HSE06-D3(BJ)//r2SCAN+rVV10 run on β-Si3N4(0001) (NH2: 6.0/nm², NH: 6.0/nm²), reaction N-H* + SnMe(NMe2)3 → N-SnMe(NMe2)2* + HNMe2 (first ligand exchange), calculated in a cell of 1.50 square nanometers (remark: r2SCAN+rVV10 missed its lab check on barriers) finished: activation barrier (from the adsorbed state) = 0.81 eV, transition-state energy (relative to the separated reactants) = 0.02 eV, reverse barrier (from the adsorbed products) = 1.23 eV, overall barrier (largest rise from any state to a later one, desorption included) = 0.81 eV
r2SCAN+rVV10 run on bare Ge(100), with buckled dimers (p(2×2)), reaction InMe2* → InMe* + Me* (further dissociation; following InMe3 → InMe2* + Me*; the grafted In is bonded to two Ge of the surface), 1.28 nm² cell (remark: not checked against measurements) finished: activation barrier = 0.37 eV, reverse barrier = 1.12 eV
r2SCAN+rVV10 run on fluorinated w-ZnO(10-10) (11.9 F/nm²), ligand transfer F* + Sn(CH3)4 → CH3* + SnF(CH3)3, which hands CH3 to a top Zn atom (originally bonded to 4 F and 1 O), simulation cell with a 1.34 nm² cross-section parallel to the surface (remark: this method missed its lab check on barriers; the surface is metastable, as it has a lower form) finished: activation barrier (from the adsorbed state) = 0.73 eV, transition-state energy (relative to the separated reactants) = 0.19 eV, reverse barrier (from the adsorbed products) = 0.75 eV
RPBE//r2SCAN+rVV10 run on GaN(0001), with three Cl for every four top Ga atoms, etch step *GaCl + HF(g) → *GaCl-F + H (on 1 N) (HF splitting its H-F bond), at a site where one Ga atom starts bonded to N at 1.94, N at 1.95, N at 1.97, Cl at 2.17 Å, 1.05 nm² cell (remark: not checked against measurements; a barrierless path may exist; a higher saddle may lie on the way; the polar slab has an unscreened field; the saddle covers only a later part of the step) finished: activation barrier (from the adsorbed state) = 1.58 eV, transition-state energy (relative to the separated reactants) = 1.81 eV, overall barrier (largest rise from any state to a later one) = 1.81 eV
r2SCAN+rVV10 run on pristine AlN(10-10) surface, etch step *AlCl2 + Cl2(g) → *AlCl2-Cl + Cl (on 1 Al and 1 N), where Cl is shared with Al (Cl2 splitting its Cl-Cl bond; once the site has reacted with 2 Cl2), simulation cell with a 0.93 nm² cross-section parallel to the surface (remark: not checked against measurements; a barrierless path may exist; a higher saddle may lie on the way; a lower path may exist; the saddle covers only a later part of the step) finished: activation barrier (from the start of the path) = 0.13 eV, transition-state energy (relative to the separated reactants) = -3.19 eV
rev-vdW-DF2//r2SCAN+rVV10 run on α-cristobalite SiO2(101) with 4.9 Q3 silanols (single Si-OH) per nm², reaction O-AlEt2* + OH → O-AlEt(OH)* + Et (ligand's substitution by a radical; following O-H* + AlEt3 → O-AlEt2* + C2H6; the grafted Al is bonded to one O and one OH of the surface), cell cross-section 1.63 nm² parallel to the surface (remark: not checked against measurements; the surface has already gained unpaired spins) finished: activation barrier (from the adsorbed state) = 0.12 eV
RPBE//r2SCAN+rVV10 run on Si0.5Ge0.5(100)-(2×1), with one Cl on each dimer atom, etch step (*Ge)2GeCl2 → the surface without it + GeCl2(g) (GeCl2 leaving; once the site has reacted with 1 HCl), at the Ge that starts bonded to Cl at 2.17, Cl at 2.18, Ge at 2.45 and Ge at 2.46 Å, whose 2.45 Å bond breaks, whose 2.46 Å bond breaks, 1.22 nm² cell (remark: r2SCAN+rVV10 missed its lab check on barriers; includes the strain of a crowded layer; one random arrangement of the alloy) finished: activation barrier = 0.95 eV, reverse barrier (from the adsorbed products) = 0.80 eV, overall barrier (largest rise from any state to a later one, desorption included) = 0.95 eV
r2SCAN on r2SCAN+rVV10 geometries run on Na2Si2O5 in the amorphous state, reaction Na-O + NH3 → Na-NH2 + H-O of one molecule with one Na-O bond, one 2.2 Å site chosen for low transition-state and product energies, attacked Na having 3 O nearest neighbours, leaving O having 1 Si and 2 Na, at angles of 87° and 145° to the bond (remark: barely checked against measurements; a learned potential made the glass; other bonds change too; probably about 0.2 eV too low, to judge by coupled cluster on molecules; the search is unsure in glasses with a metal) finished: activation barrier (from the molecule's lowest state beside the bond) = 0.99 eV
RPBE//r2SCAN+rVV10 run on hydroxylated monoclinic HfO2 (-111) with terminal OH, bridging OH and H2O densities of 2.3, 2.3 and 2.3 nm⁻² respectively, reaction O-H* + Zr(NMe2)4 → O-Zr(NMe2)3* + HNMe2 (first ligand exchange), cell cross-section 1.31 nm² parallel to the surface (remark: r2SCAN+rVV10 missed its lab check on barriers; a barrierless path may exist; other bonds change too) finished: activation barrier (from the adsorbed state) = 0.04 eV, transition-state energy (relative to the separated reactants) = 1.41 eV, reverse barrier (from the adsorbed products) = 0.05 eV
HSE06-D3(BJ)//r2SCAN+rVV10 run on clean anatase (101) face of TiO2, reaction SiCl4 → SiCl3* + Cl* (dissociative adsorption), calculated in a cell of 1.16 square nanometers (remark: r2SCAN+rVV10 missed its lab check on barriers; a barrierless path may exist) finished: activation barrier (from the adsorbed state) = 0.25 eV, transition-state energy (relative to the separated reactants) = -0.58 eV, reverse barrier = 1.20 eV, overall barrier (largest rise from any state to a later one) = 0.25 eV
r2SCAN+rVV10 run on a-InGaZnO4 at a surface coverage of 6.9 OH/nm², reaction O-H* + GaEt3 → O-GaEt2* + C2H6 (first ligand exchange), calculated in a cell of 1.16 square nanometers (remark: this method missed its lab check on barriers; one patch of a glass that a learned potential made) finished: activation barrier (from the adsorbed state) = 0.61 eV, transition-state energy (relative to the separated reactants) = -0.98 eV, reverse barrier (from the adsorbed products) = 1.69 eV, overall barrier (largest rise from any state to a later one, desorption included) = 0.61 eV
RPBE//r2SCAN+rVV10 run on hydroxylated bixbyite In2O3(111), with 3.4 bridging OH per nm², reaction O-GaCl2* + H2O → O-GaCl(OH)* + HCl (co-reactant's ligand exchange; following O-H* + GaCl3 → O-GaCl2* + HCl; the grafted Ga is bonded to one O and one OH of the surface), 1.78 nm² cell (remark: r2SCAN+rVV10 missed its lab check on barriers; a lower path may exist; the barrier may be largely the molecule's release from another site) finished: activation barrier (from the adsorbed state) = 0.98 eV, transition-state energy (relative to the separated reactants) = 0.53 eV, reverse barrier (from an intermediate) = 0.18 eV, overall barrier (largest rise from any state to a later one, desorption included) = 1.04 eV